optPBE-vdW predicts that a tungsten atom occupying a hafnium lattice site in HfCoSi (space group Pnma) (12.5% W doping) has a density of electronic states g(E) within roughly 0.4 eV on either side of the Fermi level of 0.657 states/eV per atom.

BLYP predicts that CdCu2O3 (space group P2/m) has a density of electronic states g(E) within roughly 0.4 eV on either side of the Fermi level of 0.352 states/eV per atom.

r2SCAN+SOC gives a lead atom occupying an indium lattice site in Ni3InSn2 (space group P6/mmm) (1 out of 6) a density of electronic states g(E) within roughly 0.4 eV on either side of the Fermi level of 0.432 states/eV per atom.

DFT (PBEsol) gives Ni3ZnC (space group Pm-3m) a density of electronic states g(E) within roughly 0.4 eV on either side of the Fermi level of 0.702 states/eV per atom.

DFT-LDA predicts that In6NSb2PAs2 (space group Cm) has a density of electronic states g(E) within roughly 0.4 eV on either side of the Fermi level of 0.149 states/eV per atom.

vdW-DF2 gives a platinum atom occupying a nickel lattice site in Li2NiO6I (space group R3) (1 out of 4) a density of electronic states g(E) within roughly 0.4 eV on either side of the Fermi level of 0.281 states/eV per atom, a spin polarisation near the Fermi level of 48.40 %, a total magnetization of the cell of 4.016 μB and a largest on-site spin moment of 1.060 μB.

r2SCAN meta-GGA gives Hf6FeSe2 (space group P31m) a density of electronic states g(E) within roughly 0.4 eV on either side of the Fermi level of 0.604 states/eV per atom.

vdW-DF-cx predicts that an indium atom occupying a zinc lattice site (next to 8 Ca) in Ca6AuZn5 (space group C2/m) (1 out of 15) has a density of electronic states g(E) within roughly 0.4 eV on either side of the Fermi level of 0.591 states/eV per atom.

HSE06 hybrid DFT predicts that NbPtSi (space group Pnma) has a density of electronic states g(E) within roughly 0.4 eV on either side of the Fermi level of 0.411 states/eV per atom.

HSE06 hybrid DFT predicts that Al substituting for As (next to 6 Os and 3 Zr) in ZrOsAs (space group P31m) (1 in 9) (remark: doubtful: the cells may differ in a second way, such as a distortion that only some of them made, so their differences needn't come from the stated change) has a density of electronic states g(E) within roughly 0.4 eV on either side of the Fermi level of 0.331 states/eV per atom.

HSE06 hybrid DFT predicts that a neutral germanium vacancy defect in Sr2SnGe2 (space group P4/mbm) (calculated in a cell of 30 atoms) has a density of electronic states g(E) within roughly 0.4 eV on either side of the Fermi level of 0.352 states/eV per atom.

vdW-DF2 gives a neutral silver vacancy defect in La2NiAg (space group P21/m) (calculated in a cell of 32 atoms) a density of electronic states g(E) within roughly 0.4 eV on either side of the Fermi level of 0.982 states/eV per atom.

r2SCAN meta-GGA predicts that Zr4ZnInC2 (space group P-6m2) has a density of electronic states g(E) within roughly 0.4 eV on either side of the Fermi level of 0.520 states/eV per atom.

r2SCAN meta-GGA gives a neutral nitrogen vacancy defect (site 1 of 4) in ordered In2.5Al0.5N2As (space group P3m1) (calculated in a cell of 36 atoms) a density of electronic states g(E) within roughly 0.4 eV on either side of the Fermi level of 0.190 states/eV per atom.

OFR2 gives Sr2SnBiO6 (space group Fm-3m) a density of electronic states g(E) within roughly 0.4 eV on either side of the Fermi level of 0.103 states/eV per atom.

r2SCAN-L gives a neutral N interstitial in BaLaSb (space group I4/mmm) (30-atom cell) a density of electronic states g(E) within roughly 0.4 eV on either side of the Fermi level of 1.047 states/eV per atom.

rMS-RPBEl predicts that a cobalt atom occupying an iron lattice site (site 1 of 3) in Fe6Pt3PdNi2 (space group P4/mmm) (16.7% Co doping) has a density of electronic states g(E) within roughly 0.4 eV on either side of the Fermi level of 0.698 states/eV per atom, a spin polarisation near the Fermi level of -50.61 %, a total magnetization of the cell of 19.14 μB and a largest on-site spin moment of 3.019 μB.

r2SCAN+SOC gives a neutral Ru vacancy in TiNbWRu (space group Pmmm) (32-atom cell) a density of electronic states g(E) within roughly 0.4 eV on either side of the Fermi level of 0.707 states/eV per atom.

DFT-LDA predicts that a zinc atom occupying a nickel lattice site in RuCoNi2Si8 (space group Fmmm) (1 out of 4) has a density of electronic states g(E) within roughly 0.4 eV on either side of the Fermi level of 0.254 states/eV per atom.

HSE06 hybrid DFT gives a zinc atom occupying a gold lattice site in alpha-TiAu (1 out of 16) a density of electronic states g(E) within roughly 0.4 eV on either side of the Fermi level of 0.367 states/eV per atom.

AM05 predicts that a hafnium atom occupying a titanium lattice site in Ti2Cr2AlC3 MAX phase (25% Hf doping) has a density of electronic states g(E) within roughly 0.4 eV on either side of the Fermi level of 0.572 states/eV per atom, a spin polarisation near the Fermi level of 21.04 %, a total magnetization of the cell of 3.827 μB and a largest on-site spin moment of 1.036 μB.

HISS gives a manganese atom occupying a titanium lattice site (4-fold site) in Ti3Si2 (space group P4/mbm) (1 out of 18) a density of electronic states g(E) within roughly 0.4 eV on either side of the Fermi level of 0.442 states/eV per atom, a spin polarisation near the Fermi level of 9.02 %, a total magnetization of the cell of 2.101 μB and a largest on-site spin moment of 4.253 μB.

HISS predicts that a zirconium atom occupying an aluminum lattice site (site 1 of 2) in D022 titanium trialuminide (1 out of 27) has a density of electronic states g(E) within roughly 0.4 eV on either side of the Fermi level of 0.347 states/eV per atom.

r2SCAN+D4 gives neutral interstitial gallium in Ga6Al2N5P3 (space group Cm) (calculated in a cell of 32 atoms) a density of electronic states g(E) within roughly 0.4 eV on either side of the Fermi level of 0.125 states/eV per atom.